hexagonal PtSb(10-10) on a tetragonal SnO2(100) substrate by r2SCAN+rVV10 with HSE06 band edges (remark: this method failed a lab check: a barrier's change between two metals on one substrate) -> electron barrier -0.323 eV, hole barrier 3.18 eV
tetragonal Sn(100) on a hexagonal K3As(0001) substrate by r2SCAN+rVV10 with HSE06 band edges (remark: this method failed a lab check: a barrier's change between two metals on one substrate) -> electron barrier -0.493 eV, hole barrier 1.22 eV
rhombohedral Bi(0001) on a cubic TlBr(110) substrate by r2SCAN+rVV10 with HSE06 band edges (remark: this method failed a lab check: a barrier's change between two metals on one substrate) -> electron barrier 0.171 eV, hole barrier 1.68 eV
TaSi2 on CdTe(110) by r2SCAN with HSE06 band edges (remark: this method failed a lab check: a barrier's change between two contacts on one III–V crystal; this method failed a lab check: a barrier's change between two nitrides or other such compounds on Si or Ge) -> electron barrier 0.140 eV, hole barrier 1.10 eV